Simulation summary

Within r2SCAN+rVV10, monoclinic Ba2Zn2SnAs4 (space group C2/m, monoclinic) is found to have a formation enthalpy of -0.75 eV/atom.

Ti3IrGa2 (space group C2/c) was studied in r2SCAN, where its interband ε_2 at 0.5 eV equals 60, its interband ε_2 at 0.75 eV equals 46, its interband ε_2 at 1 eV equals 41, its interband ε_2 at 1.25 eV equals 36, its interband ε_2 at 1.5 eV equals 28 and its interband ε_2 at 2 eV equals 25.